Calculated properties

compound & symmetry & method & result \\
\hline
rhombohedral RuAg$_{3}$S$_{8}$ & R-3 & optB86b-vdW & density ρ 5.19 g/cm³; formation energy ΔE$_{cp}$ relative to the most competing phases 21 meV/atom; density of states at the Fermi energy 0.31 per eV per atom \\
BaIrTe3 & P21/c & r²SCAN & density ρ 7.03 g/cm³; formation energy ΔE$_{cp}$ relative to the most competing phases 132 meV/atom; energy of cohesion 4.12 eV atom⁻¹; density of states at the Fermi energy 0.55 per eV per atom \\